First-principles data

Compound, Space group, Functional, Result
Pr2Co2I, P63/mmc, r2SCAN+rVV10, principal EFG component Vzz at the Co site 3.61 ×10²¹ V/m²; asymmetry parameter of the electric field gradient at Co 0.00; magnitude of the Co quadrupole coupling constant 36.6 MHz; highest zero-field quadrupole resonance frequency of the Co nuclei 7.85 MHz; principal EFG component Vzz at the I site 12.8 ×10²¹ V/m²; asymmetry parameter of the electric field gradient at I 0.00
Co2Zr3B2N3, I4/mmm, r2SCAN, principal EFG component Vzz at the Co site 4.62 ×10²¹ V/m²; asymmetry parameter of the electric field gradient at Co 0.00; magnitude of the Co quadrupole coupling constant 46.9 MHz; highest zero-field quadrupole resonance frequency of the Co nuclei 10.1 MHz; principal EFG component Vzz at the B site -0.28 ×10²¹ V/m²; asymmetry parameter of the electric field gradient at B 0.00
Sc3InO, Imma, r2SCAN, principal EFG component Vzz at the In site -8.57 ×10²¹ V/m²; asymmetry parameter of the electric field gradient at In 0.94; magnitude of the In quadrupole coupling constant 160 MHz; highest zero-field quadrupole resonance frequency of the In nuclei 24.7 MHz; principal EFG component Vzz at the O site 1.43 ×10²¹ V/m²; asymmetry parameter of the electric field gradient at O 0.53
TlIn2UI6, R3, r2SCAN+U, principal EFG component Vzz at the Tl site 2.74 ×10²¹ V/m²; asymmetry parameter of the electric field gradient at Tl 0.00
Ca6Pb2NCl, Fm-3m, r2SCAN+rVV10, principal EFG component Vzz at the Cl site 0.00 ×10²¹ V/m²
CaAg2Sn, Pmmn, r2SCAN, principal EFG component Vzz at the Ca site -0.71 ×10²¹ V/m²; asymmetry parameter of the electric field gradient at Ca 0.97; magnitude of the Ca quadrupole coupling constant 0.701 MHz; highest zero-field quadrupole resonance frequency of the Ca nuclei 0.135 MHz; principal EFG component Vzz at the Ag site 10.7 ×10²¹ V/m²; asymmetry parameter of the electric field gradient at Ag 0.16
LaRh2Zn2, I4/mmm, r2SCAN, principal EFG component Vzz at the Zn site 2.64 ×10²¹ V/m²; asymmetry parameter of the electric field gradient at Zn 0.00; magnitude of the Zn quadrupole coupling constant 7.80 MHz; highest zero-field quadrupole resonance frequency of the Zn nuclei 2.34 MHz
β-hexaboron monoxide, -, r2SCAN, principal EFG component Vzz at the O site -14.5 ×10²¹ V/m²; asymmetry parameter of the electric field gradient at O 0.00; magnitude of the O quadrupole coupling constant 8.96 MHz; highest zero-field quadrupole resonance frequency of the O nuclei 2.69 MHz
Sc4Ti2Ge3C3, C2/c, r2SCAN, principal EFG component Vzz at the Ti site 1.70 ×10²¹ V/m²; asymmetry parameter of the electric field gradient at Ti 0.14; magnitude of the Ti quadrupole coupling constant 10.2 MHz; highest zero-field quadrupole resonance frequency of the Ti nuclei 2.17 MHz
Sr2Pb2Cu2RuO8Cl, P4/mmm, r2SCAN+U, principal EFG component Vzz at the Sr site 2.40 ×10²¹ V/m²; asymmetry parameter of the electric field gradient at Sr 0.00; magnitude of the Sr quadrupole coupling constant 17.7 MHz; highest zero-field quadrupole resonance frequency of the Sr nuclei 2.95 MHz; principal EFG component Vzz at the Pb site -19.9 ×10²¹ V/m²; asymmetry parameter of the electric field gradient at Pb 0.00
SrMg2Pd2, I4/mmm, r2SCAN, principal EFG component Vzz at the Sr site 4.25 ×10²¹ V/m²; asymmetry parameter of the electric field gradient at Sr 0.00; magnitude of the Sr quadrupole coupling constant 31.4 MHz; highest zero-field quadrupole resonance frequency of the Sr nuclei 5.23 MHz; principal EFG component Vzz at the Mg site 0.43 ×10²¹ V/m²; asymmetry parameter of the electric field gradient at Mg 0.00
Ca2MgAu4Si3, P-4m2, r2SCAN, principal EFG component Vzz at the Ca site 1.11 ×10²¹ V/m²; asymmetry parameter of the electric field gradient at Ca 0.56; magnitude of the Ca quadrupole coupling constant 1.10 MHz; highest zero-field quadrupole resonance frequency of the Ca nuclei 0.228 MHz; principal EFG component Vzz at the Mg site 0.05 ×10²¹ V/m²; asymmetry parameter of the electric field gradient at Mg 0.00
Ti4AlSnC2, P-6m2, r2SCAN, principal EFG component Vzz at the C site 0.20 ×10²¹ V/m²; asymmetry parameter of the electric field gradient at C 0.00
MnGeSe3, P21/m, r2SCAN+rVV10, principal EFG component Vzz at the Mn site 0.39 ×10²¹ V/m²; asymmetry parameter of the electric field gradient at Mn 0.20; magnitude of the Mn quadrupole coupling constant 3.10 MHz; highest zero-field quadrupole resonance frequency of the Mn nuclei 0.923 MHz; principal EFG component Vzz at the Ge site -1.51 ×10²¹ V/m²; asymmetry parameter of the electric field gradient at Ge 0.39
RbAuPo2, P4/mbm, r2SCAN+rVV10, principal EFG component Vzz at the Rb site 0.58 ×10²¹ V/m²; asymmetry parameter of the electric field gradient at Rb 0.00; magnitude of the Rb quadrupole coupling constant 1.87 MHz; highest zero-field quadrupole resonance frequency of the Rb nuclei 0.935 MHz; principal EFG component Vzz at the Po site -124 ×10²¹ V/m²; asymmetry parameter of the electric field gradient at Po 0.15
C14H12O8SZn, P2/c, r2SCAN+rVV10, principal EFG component Vzz at the Zn site 8.17 ×10²¹ V/m²; asymmetry parameter of the electric field gradient at Zn 0.06; magnitude of the Zn quadrupole coupling constant 24.1 MHz; highest zero-field quadrupole resonance frequency of the Zn nuclei 7.23 MHz; principal EFG component Vzz at the S site 0.84 ×10²¹ V/m²; asymmetry parameter of the electric field gradient at S 0.92